Computed values

When an H atom (neighbours Ga at 1.67 Å (which has 4 O), Ga at 1.97 Å (4 O); nearest O at 2.48 and 2.58 Å) at interstitial H (charge -1; as H on metal; nearest metals Ga at 1.7 Å, Ga at 2.0 Å, Zn at 2.9 Å, Ga at 2.9 Å and Ga at 3.4 Å) in low-density non-crystalline InGaZnO₄ (mass density 5.53 g/cm³) is calculated with HSE06 on r2SCAN geometries (remark: such values missed their lab check, which had only other elements; a learned potential made the glass; usually not the lowest form at this charge; includes a lasting rearrangement of the glass), the ²H quadrupolar coupling constant (C_Q) is 0.071 MHz and the quadrupolar asymmetry parameter ηQ is 0.02.